Calculated properties

rev-vdW-DF2 on r²SCAN+rVV10 geometries gives the reaction Ta-N + HBr → Ta-Br + H-N of one molecule with one Ta-N bond in amorphous Ta3N5 (at one 1.94 Å bond picked for a low product, with the attacked Ta bonded to 5 N, and the leaving N to 3 Ta at angles of 100° and 102° to the bond) (remark: the same calculation in r2SCAN+rVV10 missed its lab check on reaction energies; a learned potential made the glass; other bonds change too; the search is unsure in glasses with a metal; the molecule falls apart with no barrier; the attacked bond doesn't fully break) a reaction energy (from the free gas and the empty glass, negative if favourable) of -0.65 eV.

RPBE ΔSCF on r²SCAN+rVV10 geometries predicts that a Cl atom (bonded to W, and to Ru of the surface) of intact adsorbed WOCl4 on Ru(0001) with a quarter monolayer of atomic oxygen adsorbed at hcp hollows in a (2×2) arrangement (surface coverage 0.99 nm⁻²) (remark: its lab check passed, but had no case like this; at best metastable, as a reacted form is lower) has a core-level Cl 2p3/2 binding energy (from the Fermi level, calibrated to one measured line) of 198.16 eV.

HISS predicts that interstitial O near the interface of amorphous Al2O3 on amorphous InGaZnO4 (0.9 Å into the amorphous Al2O3 from interface 2, bonded to 2 O at charge +2, bonded to 3 Al at charge -2, Fermi level at the VBM of amorphous InGaZnO4, against O2 molecules) (remark: one site in one model; not converged with the cell's size; not checked against measurements) has a formation energy (charge 0) of 0.86 eV.

r²SCAN ΔSCF on r²SCAN+rVV10 geometries predicts that an O atom (bonded to C and Al; accepting an H bond from O; one of 3 alike) of intact adsorbed Al(OMe)3 on surface-hydroxylated (0001) α-Al2O3 (areal density of bridging OH = 15.3 nm⁻²) (surface coverage 0.73 nm⁻²) (remark: not checked against measurements) has a core-level O 1s binding-energy shift (relative to O bonded to C and Al in gaseous Al(OMe)3) of -1.57 eV, an initial-state part of the O 1s shift (relative to O bonded to C and Al in gaseous Al(OMe)3) of -0.61 eV and a final-state (screening) part of the O 1s shift (relative to O bonded to C and Al in gaseous Al(OMe)3) of -0.96 eV.

RPBE on r²SCAN geometries predicts that Os migration by the interstitial mechanism in VN [P-6m2] (remark: not checked against measurements) has a migration barrier (within the (001) plane) of 1.34 eV, a migration barrier (in all three dimensions) of 1.37 eV, a solution energy at the highest saddle (against bulk Os) of 13.68 eV, an energy of the true interstitial above the lowest form, where it takes a host atom's site of 1.14 eV and a migration barrier as a true interstitial, never resting on a host atom's site of 0.50 eV.

r²SCAN+rVV10 gives the reaction S-H* + SiMe3(NMe2) → S-SiMe3* + HNMe2 (first ligand exchange) on zinc-blende ZnS(110), with one H2S for each top Zn, a third of them split into SH and H (1.22 nm² cell) (remark: this method missed its lab check on barriers; a barrierless path may exist; a higher saddle may lie on the way; a lower path may exist; the reference surface relaxed to a lower form; the saddle covers only a later part of the step; the saddle covers only part of the step) a reverse barrier (from the adsorbed products) of 1.01 eV.

HSE06 ΔSCF on r²SCAN+rVV10 geometries gives a B atom (bonded to 3 H, and to O of the surface) of intact adsorbed BH3 on OH-terminated m-HfO2(-111) (terminal OH: 2.3 nm⁻², bridging OH: 2.3 nm⁻²) (surface coverage 0.76 nm⁻²) (remark: its lab check passed, but had no case like this) a core-level B 1s binding energy (from the vacuum level of the adsorbate-free surface, calibrated to one measured line) of 194.50 eV.

r²SCAN on r²SCAN+rVV10 geometries predicts that a C atom (bonded to 3 H and N; one of 8 alike) of intact adsorbed Hf(NMe2)4 on Si0.5Ge0.5(100), with OH on each dimer's Si and H on its Ge, on alternate sides of the row (coverage 0.82 per nm²) (remark: one random arrangement of the alloy; at best metastable, as a reacted form is lower) has a Bader charge of C (ground state) of 0.37 e, a Bader charge of C (with the core hole, counting its charge) of -0.76 e, an adsorbate's gain of Bader electrons with the core hole (which overstates the charge transfer) of 0.12 and a range of the initial-state C 1s shifts over the like atoms (highest less lowest) of 0.76 eV.

r²SCAN-D4//ωB97X-D3(BJ) gives the gas-phase protolysis InCp + CH3C(O)OH → In(CH3C(O)O) + CpH (remark: the same calculation in ωB97M-V missed its lab check on activation energies) an activation enthalpy at 298 K (from separated reactants, singlet path) of 30.3 kJ/mol.

transition-state theory with Eckart tunneling on ωB97M-V//ωB97X-D3(BJ) gives the gas-phase protolysis WO(OH)3Cl + H2O → WO(OH)4 + HCl (remark: this method missed its lab check on rates) a log10 of the rate constant in cm³ molecule⁻¹ s⁻¹ (100 °C, high-pressure limit) of -14.9, a log10 of the rate constant in cm³ molecule⁻¹ s⁻¹ (200 °C, high-pressure limit) of -14.7, a log10 of the rate constant in cm³ molecule⁻¹ s⁻¹ (300 °C, high-pressure limit) of -14.5 and a log10 of the rate constant in cm³ molecule⁻¹ s⁻¹ (400 °C, high-pressure limit) of -14.4.

HSE06 hybrid DFT predicts that a boron–manganese defect pair (B_Ga–Mn_Ga) in GaN (charge 0, spin 2, about C1 symmetry, nucleus: Ga with 4 N at 1.95 to 1.96 Å, 3.18 Å from the atom with the most spin) has a net spin on the atom (in its Voronoi cell) of 0.007 electrons, a net s spin on the atom (in its PAW sphere) of 0.003 electrons, a net p spin on the atom (in its PAW sphere) of 0.003 electrons and a net d spin on the atom (in its PAW sphere) of 0.001 electrons.

r²SCAN+rVV10 predicts that the band of the bend of OH bonded to Si (mixed with the Si-O stretch of OH bonded to Si; motion of the slab's own bonds; 4 modes per cell) at the reacting site before the step La-O-H* + HfCl4 → La-O-HfCl3* + HCl (earlier: LaCp3 binds at O-H and loses Cp as CpH, then H2O replaces the grafted group's Cp with OH, releasing CpH (twice)) on hydroxylated (101) face of α-cristobalite SiO2 with 4.9 OH nm⁻² present as single silanols (supercell cross-section 1.6 nm²) (remark: such values missed their lab check in r2SCAN+rVV10; other bonds also changed, which the equation doesn't show) has a harmonic wavenumber (intensity-weighted mean) of 955 cm-1.

HSE06 hybrid DFT predicts that an aluminum–hydrogen defect pair (Al_Si–H_i) in sinoite (Si2N2O) (ground-state structure at each charge state q) (remark: the pair may not be bound; not checked against measurements) has a lowest principal value of the elastic dipole (positive if it expands the crystal) (charge -2, Fermi level at the valence band top) of 3.5 eV, a middle principal value of the elastic dipole (positive if it expands the crystal) (charge -2, Fermi level at the valence band top) of 14.7 eV and a highest principal value of the elastic dipole (positive if it expands the crystal) (charge -2, Fermi level at the valence band top) of 16.8 eV.

rev-vdW-DF2//r²SCAN+rVV10 gives the reaction SiH3CH3(g) + H* → SiH2CH3* + H2(g) (exchange with a surface group; the two bonds swap partners) at a surface Sn atom next to Ge on (2×1) phase of H-covered Ge(001) (periodic surface cell, 2.56 nm²) (remark: not checked against measurements; a lower path may exist) an activation barrier (from the adsorbed state) of 1.94 eV, a transition-state energy (relative to the separated reactants) of 1.70 eV, a reverse barrier (from the adsorbed products) of 2.17 eV and an overall barrier (largest rise from any state to a later one, desorption included) of 1.94 eV.

r²SCAN ΔSCF predicts that an O atom (neighbours Zn at 1.91 Å (which has 4 O), Zn at 1.96 Å (3 O), Zn at 2.03 Å (4 O), In at 2.16 Å (5 O); 2.51 Å from the defect) at an O vacancy (charge 0; the missing O was bonded to 1 In and 3 Zn; nearest metals Zn at 1.7 Å, Zn at 1.7 Å, Zn at 1.7 Å, In at 2.5 Å and In at 3.4 Å) in amorphous In-Zn oxide (In:Zn = 1:5) (remark: not checked against measurements; a learned potential made the glass) has a core-level O 1s binding-energy shift (relative to its element's mean in the defect-free film) of -0.06 eV.

r²SCAN+rVV10 predicts that the reaction S-S + HBr → S-Br + H-S of one molecule with one S-S bond in amorphous GeS2 (at one 2.06 Å bond picked as typical, with the attacked S bonded to 2 S, and the leaving S to 1 S and 1 Ge at an angle of 96° to the bond) (remark: a learned potential made the glass) has a zero-point correction to the energy of the molecule beside the bond before it reacts (relative to the free gas and the empty glass) of 0.04 eV, a zero-point correction to the transition-state energy (relative to the free gas and the empty glass) of 0.06 eV and a zero-point correction to the reaction energy (from the free gas and the empty glass) of 0.06 eV.